DFT results

BN (space group F-43m), interstitial Cu, charge +1
functional: r2SCAN meta-GGA
copper–nitrogen distance for the 3 closest nitrogen neighbors: 1.77 Å
Cu–N bond-stretching force constant (3 nearest N neighbours): 24.0 eV/Å²
copper–boron distance for the 3 closest boron neighbors: 1.83 Å
Cu–B bond-stretching force constant (3 nearest B neighbours): 12.8 eV/Å²